Simulation summary

* ordered NbReS3.5Te0.5 [Pm], under uniaxial strain of +0.5% in the [010] direction: HISS electron effective mass 0.80 m0